Within HSE06, C on Si's site near the interface of SiO2 on 4H-SiC(1-100) (1.3 Å into the 4H-SiC from interface 2, at a site bonded to 3 C + 1 O) (remark: one site in one model; one charge is only metastable; this method missed its lab check) is found to have a transition level above valence band of 4H-SiC (-1/-2) of 3.45 eV, a transition level below conduction band of 4H-SiC (-1/-2) of -0.32 eV, a transition level above valence band of amorphous SiO2 (-1/-2) of 5.95 eV and a transition level below conduction band of amorphous SiO2 (-1/-2) of 1.53 eV.